Computed values

Cd2 Mg1 Mn1 Te4 [I-42m] by r2SCAN+rVV10 -> mean atomic volume 33 Å3/atom
Ga1 Mg2 Zn1 [Fm-3m] by DFT-PBEsol -> net spin moment 0.0 μB/atom
Bi1 Cl6 Cs2 Li1 [Fm-3m] by r2SCAN+rVV10 -> ρ_calc 3.98 g/cm³, signed distance to the hull of all other phases (positive above) -13 meV atom⁻¹, cohesion energy 3.30 eV per atom
Ca2 N1 Na1 [R-3m] by DFT-r2SCAN -> net spin moment 0.0 μB/atom
α′-Ag3In by DFT-r2SCAN -> net spin moment 0.0 μB/atom
C1 Cl4 Lu2 N2 [C2/m] by DFT-HSE06 -> calculated direct band gap 4.31 eV
P2 Sr2 Zn1 [Pmmn] by DFT-HSE06 -> calculated electronic band gap 1.1 eV
Ba1 O4 Sb1 Sr1 [P1] by r2SCAN+rVV10 -> formation energy from the elements -2.5 eV per atom